Calculated properties

[DFT-r2SCAN] monoclinic Au4In (C2/m): imaginary part of the interband dielectric function at 0.5 eV = 29, imaginary part of the interband dielectric function at 0.75 eV = 26, imaginary part of the interband dielectric function at 1 eV = 34, imaginary part of the interband dielectric function at 1.25 eV = 14, imaginary part of the interband dielectric function at 1.5 eV = 11, imaginary part of the interband dielectric function at 2 eV = 10
[DFT-r2SCAN] tetragonal Ba2Mg5In3 (P-4m2): imaginary part of the interband dielectric function at 0.5 eV = 44, imaginary part of the interband dielectric function at 0.75 eV = 28, imaginary part of the interband dielectric function at 1 eV = 14, imaginary part of the interband dielectric function at 1.25 eV = 17, imaginary part of the interband dielectric function at 1.5 eV = 21, imaginary part of the interband dielectric function at 2 eV = 19
[DFT-r2SCAN] tetragonal ZrTaN (P4/nmm): imaginary part of the interband dielectric function at 0.5 eV = 44, imaginary part of the interband dielectric function at 0.75 eV = 28, imaginary part of the interband dielectric function at 1 eV = 25, imaginary part of the interband dielectric function at 1.25 eV = 26, imaginary part of the interband dielectric function at 1.5 eV = 23, imaginary part of the interband dielectric function at 2 eV = 17
[DFT-r2SCAN] rhombohedral LaMg2Pd4Zn (R-3m): imaginary part of the interband dielectric function at 3 eV = 9.0, imaginary part of the interband dielectric function at 5 eV = 4.7
[DFT-r2SCAN] cubic Pd6Ga2B (Fm-3m): imaginary part of the interband dielectric function at 3 eV = 9.9, imaginary part of the interband dielectric function at 5 eV = 7.2
[DFT-r2SCAN] tetragonal LaPd2Au4 (I4/mmm): imaginary part of the interband dielectric function at 0.5 eV = 17, imaginary part of the interband dielectric function at 0.75 eV = 39, imaginary part of the interband dielectric function at 1 eV = 46, imaginary part of the interband dielectric function at 1.25 eV = 39, imaginary part of the interband dielectric function at 1.5 eV = 26, imaginary part of the interband dielectric function at 2 eV = 15
[DFT-r2SCAN] hexagonal ThRu3Si2 (P6/mmm): imaginary part of the interband dielectric function at 0.5 eV = 57, imaginary part of the interband dielectric function at 0.75 eV = 41, imaginary part of the interband dielectric function at 1 eV = 31, imaginary part of the interband dielectric function at 1.25 eV = 22, imaginary part of the interband dielectric function at 1.5 eV = 16, imaginary part of the interband dielectric function at 2 eV = 17
[DFT-r2SCAN] tetragonal MgZr (P4/nmm): imaginary part of the interband dielectric function at 0.5 eV = 29, imaginary part of the interband dielectric function at 0.75 eV = 41, imaginary part of the interband dielectric function at 1 eV = 41, imaginary part of the interband dielectric function at 1.25 eV = 41, imaginary part of the interband dielectric function at 1.5 eV = 36, imaginary part of the interband dielectric function at 2 eV = 28
[DFT-r2SCAN] tetragonal Sr2Pd3GaAl4 (P-4m2): imaginary part of the interband dielectric function at 0.5 eV = 80, imaginary part of the interband dielectric function at 0.75 eV = 46, imaginary part of the interband dielectric function at 1 eV = 35, imaginary part of the interband dielectric function at 1.25 eV = 30, imaginary part of the interband dielectric function at 1.5 eV = 21, imaginary part of the interband dielectric function at 2 eV = 17
[DFT-r2SCAN] tetragonal Sr2RhZn5 (I4mm): imaginary part of the interband dielectric function at 3 eV = 5.9, imaginary part of the interband dielectric function at 5 eV = 3.5
[DFT-r2SCAN] trigonal Ca2In6Sn (P-3m1): imaginary part of the interband dielectric function at 0.5 eV = 125, imaginary part of the interband dielectric function at 0.75 eV = 76, imaginary part of the interband dielectric function at 1 eV = 51, imaginary part of the interband dielectric function at 1.25 eV = 40, imaginary part of the interband dielectric function at 1.5 eV = 30, imaginary part of the interband dielectric function at 2 eV = 21
[DFT-r2SCAN] monoclinic Ba3Pd4Sn2 (C2/m): imaginary part of the interband dielectric function at 3 eV = 6.9, imaginary part of the interband dielectric function at 5 eV = 5.4
[DFT-r2SCAN] Y3Rh3Ga (Cmcm): imaginary part of the interband dielectric function at 0.5 eV = 70, imaginary part of the interband dielectric function at 0.75 eV = 56, imaginary part of the interband dielectric function at 1 eV = 38, imaginary part of the interband dielectric function at 1.25 eV = 25, imaginary part of the interband dielectric function at 1.5 eV = 20, imaginary part of the interband dielectric function at 2 eV = 16
[DFT-r2SCAN] bcc Sn (Im-3m): imaginary part of the interband dielectric function at 3 eV = 5.2, imaginary part of the interband dielectric function at 5 eV = 2.5
[DFT-r2SCAN] Mn2BiTe (P-6m2): imaginary part of the interband dielectric function at 0.5 eV = 11, imaginary part of the interband dielectric function at 0.75 eV = 4.5, imaginary part of the interband dielectric function at 1 eV = 6.2, imaginary part of the interband dielectric function at 1.25 eV = 13, imaginary part of the interband dielectric function at 1.5 eV = 24, imaginary part of the interband dielectric function at 2 eV = 28
[DFT-r2SCAN] tetragonal ordered Zr1.5Ti0.5Cu (P4mm): imaginary part of the interband dielectric function at 0.5 eV = 65, imaginary part of the interband dielectric function at 0.75 eV = 52, imaginary part of the interband dielectric function at 1 eV = 42, imaginary part of the interband dielectric function at 1.25 eV = 35, imaginary part of the interband dielectric function at 1.5 eV = 33, imaginary part of the interband dielectric function at 2 eV = 23
[DFT-r2SCAN] hexagonal YMg3Cu2 (P63/mmc): imaginary part of the interband dielectric function at 0.5 eV = 80, imaginary part of the interband dielectric function at 0.75 eV = 45, imaginary part of the interband dielectric function at 1 eV = 53, imaginary part of the interband dielectric function at 1.25 eV = 35, imaginary part of the interband dielectric function at 1.5 eV = 19, imaginary part of the interband dielectric function at 2 eV = 11
[r²SCAN+rVV10] rhombohedral Sr2NiZn (R3m): imaginary part of the interband dielectric function at 3 eV = 4.3, imaginary part of the interband dielectric function at 5 eV = 1.3
[r²SCAN+rVV10] rhombohedral InSnSb2 (R-3m): imaginary part of the interband dielectric function at 0.5 eV = 25, imaginary part of the interband dielectric function at 0.75 eV = 11, imaginary part of the interband dielectric function at 1 eV = 15, imaginary part of the interband dielectric function at 1.25 eV = 53, imaginary part of the interband dielectric function at 1.5 eV = 72, imaginary part of the interband dielectric function at 2 eV = 28
[r²SCAN+rVV10] orthorhombic Li2PdCl5 (Cmcm): imaginary part of the interband dielectric function at 3 eV = 4.2, imaginary part of the interband dielectric function at 5 eV = 0.93
[DFT-r2SCAN] tetragonal Ti2Ni2In (P4/mbm): imaginary part of the interband dielectric function at 0.5 eV = 32, imaginary part of the interband dielectric function at 0.75 eV = 38, imaginary part of the interband dielectric function at 1 eV = 37, imaginary part of the interband dielectric function at 1.25 eV = 35, imaginary part of the interband dielectric function at 1.5 eV = 26, imaginary part of the interband dielectric function at 2 eV = 27
[DFT-r2SCAN] LaAu2InGe (P4/nmm): imaginary part of the interband dielectric function at 0.5 eV = 35, imaginary part of the interband dielectric function at 0.75 eV = 35, imaginary part of the interband dielectric function at 1 eV = 21, imaginary part of the interband dielectric function at 1.25 eV = 15, imaginary part of the interband dielectric function at 1.5 eV = 16, imaginary part of the interband dielectric function at 2 eV = 18
[DFT-r2SCAN] Sr2CaRh2 (Immm): imaginary part of the interband dielectric function at 3 eV = 13, imaginary part of the interband dielectric function at 5 eV = 3.5
[DFT-r2SCAN] Sc2AlB2 (Cmmm): imaginary part of the interband dielectric function at 0.5 eV = 26, imaginary part of the interband dielectric function at 0.75 eV = 28, imaginary part of the interband dielectric function at 1 eV = 22, imaginary part of the interband dielectric function at 1.25 eV = 16, imaginary part of the interband dielectric function at 1.5 eV = 15, imaginary part of the interband dielectric function at 2 eV = 15
[DFT-r2SCAN] monoclinic La4Pd2Sn5 (C2/m): imaginary part of the interband dielectric function at 0.5 eV = 38, imaginary part of the interband dielectric function at 0.75 eV = 27, imaginary part of the interband dielectric function at 1 eV = 26, imaginary part of the interband dielectric function at 1.25 eV = 23, imaginary part of the interband dielectric function at 1.5 eV = 22, imaginary part of the interband dielectric function at 2 eV = 21
[DFT-r2SCAN] hexagonal CaPd2Zn3 (P6/mmm): imaginary part of the interband dielectric function at 3 eV = 6.4, imaginary part of the interband dielectric function at 5 eV = 6.0
[DFT-r2SCAN] hexagonal YRhAs (P-62m): imaginary part of the interband dielectric function at 0.5 eV = 33, imaginary part of the interband dielectric function at 0.75 eV = 20, imaginary part of the interband dielectric function at 1 eV = 9.9, imaginary part of the interband dielectric function at 1.25 eV = 10, imaginary part of the interband dielectric function at 1.5 eV = 14, imaginary part of the interband dielectric function at 2 eV = 13
[DFT-r2SCAN] monoclinic Ni2In9 (P2/m): imaginary part of the interband dielectric function at 0.5 eV = 156, imaginary part of the interband dielectric function at 0.75 eV = 93, imaginary part of the interband dielectric function at 1 eV = 58, imaginary part of the interband dielectric function at 1.25 eV = 45, imaginary part of the interband dielectric function at 1.5 eV = 36, imaginary part of the interband dielectric function at 2 eV = 24
[DFT-r2SCAN] tetragonal La2Pd4Al3Si (P-4m2): imaginary part of the interband dielectric function at 0.5 eV = 98, imaginary part of the interband dielectric function at 0.75 eV = 57, imaginary part of the interband dielectric function at 1 eV = 32, imaginary part of the interband dielectric function at 1.25 eV = 25, imaginary part of the interband dielectric function at 1.5 eV = 17, imaginary part of the interband dielectric function at 2 eV = 12
[DFT-r2SCAN] monoclinic ordered IrSn0.75Ge0.25 (Pm): imaginary part of the interband dielectric function at 0.5 eV = 28, imaginary part of the interband dielectric function at 0.75 eV = 22, imaginary part of the interband dielectric function at 1 eV = 25, imaginary part of the interband dielectric function at 1.25 eV = 23, imaginary part of the interband dielectric function at 1.5 eV = 22, imaginary part of the interband dielectric function at 2 eV = 17
[DFT-r2SCAN] ZnIn2Ga2 (R-3m): imaginary part of the interband dielectric function at 0.5 eV = 147, imaginary part of the interband dielectric function at 0.75 eV = 103, imaginary part of the interband dielectric function at 1 eV = 66, imaginary part of the interband dielectric function at 1.25 eV = 56, imaginary part of the interband dielectric function at 1.5 eV = 37, imaginary part of the interband dielectric function at 2 eV = 16
[DFT-r2SCAN] tetragonal Sr2Pt4P3 (I-4m2): imaginary part of the interband dielectric function at 0.5 eV = 29, imaginary part of the interband dielectric function at 0.75 eV = 19, imaginary part of the interband dielectric function at 1 eV = 22, imaginary part of the interband dielectric function at 1.25 eV = 20, imaginary part of the interband dielectric function at 1.5 eV = 19, imaginary part of the interband dielectric function at 2 eV = 13